Computed values

LiBGeO4 (I-4), neutral antisite lithium on the germanium sublattice, 35-atom simulation cell; mBJ; total spin moment ms of the cell 3 μB; largest atomic spin magnetic moment 0.600 μB
SnSSe (P3m1), isolated sheet, 4 monolayers; PBE+D3; cleavage energy 0.3 J/m^2
Si2CGe (Pmn21), (100) facet, 3.4 Å slab; PBE; mean nearest-neighbour (NN) spacing 1.939 Å; film thickness measured between the outermost atomic centers 3.046 Å; minimum interatomic distance 1.784 Å
Sc2PtZn (Fm-3m); PBEsol; unit-cell parameter a 6.544 Å; density 8.304 g/cm^3; mean nearest-neighbour (NN) spacing 2.834 Å; minimum interatomic distance 2.834 Å